Formula & Case & Theory & Remark & IIR per cell (E ⊥ surface) [km/mol] \\
\hline
a-Al2O3 with 7.2 surface OH sites per nm² & band of the Al-O stretch of OH bonded to Al (mixed with the motion of the slab's own bonds; the higher in wavenumber of 2 such; one mode per cell) at the reacting site before the step O-H* + HfCl4 → O-HfCl3* + HCl, slab model with a cell area of 1.1 nm² & DFT (PBEsol) & not checked against measurements; one small patch, and a learned potential made the glass; other bonds also changed, which the equation doesn't show & 44 \\